Calculated properties

interstitial O at the Σ5 (210)[001] symmetric tilt grain boundary in diamond-cubic Si, charge 0, one solute atom per 0.99 nm² by DFT-PBEsol (remark: not checked against measurements) => E_seg,min (from a bulk Si interstitial site, negative if bound) -0.73 eV